Computed values

According to vdW-DF, FeIr2Ni8 (space group C2/m, #12) has a near-Fermi-level density of states (DOS, window half-width ≈ 0.4 eV) of 1.336 states/eV per atom, a spin polarisation near the Fermi level of -21.00 % and a maximum local spin moment of 2.803 Bohr magnetons.
At the DFT (r2SCAN) level, ordered Si0.5Ge0.5O2 (space group Cmmm, #65) shows a cell length a of 6.047 Å, a cell parameter along the b axis of 6.112 Å and a unit cell dimension c of 2.776 Å.
According to DFT-PBEsol, a neutral Al-on-As antisite defect (site 1 of 4) in Ga2Al5BAs8 (space group Fmm2, #42) (32-atom host supercell, chemical potentials taken from the elemental phases) (remark: doubtful) has an E_f of 2.9 eV.
At the MS1 level, W3MoS5Te3 (space group P3m1) shows a theoretical energy of the lowest unoccupied state relative to the highest occupied state of 0.000 eV.
At the MACE-MPA-0 (machine-learned potential) level, the neutral Ga self-interstitial in BaGaAlS4 (space group P4/nbm, #125) (28-atom host supercell, chemical potentials taken from the elemental phases) shows an E_f of 0.8 eV.
According to HSE03, a (110) slab of Cs2GeBr6 (space group Fm-3m, #225) (film thickness 7.5 Å) has an E_vac − E_CBM of 4.7 eV.
At the HSEsol level, La4Ag2O (space group I4/mmm) shows a near-Fermi-level density of states (DOS, window half-width ≈ 0.2 eV) of 0.693 states/eV per atom.
According to r2SCAN+SOC, a neutral Mg-on-Zn antisite defect in Mg2Rh2Zn (space group P4/mbm, #127) (simulation box of 40 atoms) has a near-Fermi-level density of states (DOS, window half-width ≈ 0.4 eV) of 0.506 states/eV per atom.
According to DFT (r2SCAN), P substituting for Se in In3Se4 (space group P-43m) (1 in 16) has a cell length a of 5.976 Å, an average bond length at the dopant site (3 nearest neighbors) of 2.521 Å and a relative change in mean atomic volume of -2.528 %.
At the r2SCAN+rVV10 level, a Pb-on-Al substitution (site 2 of 4) in InGa3Al4P8 (space group R3m, #160) (sublattice concentration 1/12) (remark: doubtful) shows a total magnetic moment per cell of 0.125 Bohr magnetons and a maximum local spin moment of 0.017 Bohr magnetons.
At the hybrid DFT (HSE06) level, ZrRuPdGa (space group I-4m2) shows a theoretical band gap of 0.0 eV.
According to rVV10, WSnS4 (space group Pmmn, #59) has a ΔHf of -0.4 eV per atom.
At the hybrid DFT (HSE06) level, the (100) surface of RuRh3 (space group I4/mmm) (9.4 Å film) shows a theoretical band gap of 0.0 eV.
At the DFT (r2SCAN) level, the (110) surface of Ta4Rh (space group I4/m) (10.1 Å film) shows a near-Fermi-level density of states (DOS, window half-width ≈ 0.2 eV) of 1.166 states/eV per atom.
According to r2SCAN+D3(BJ), Li5ZnCu (space group C2) has a near-Fermi-level density of states (DOS, window half-width ≈ 0.4 eV) of 0.341 states/eV per atom.
According to mTASK, a neutral N interstitial in Sc5In3N8 (space group Fmm2) (48-atom cell) has a total magnetic moment per cell of 1 Bohr magnetons and a maximum local spin moment of 0.311 Bohr magnetons.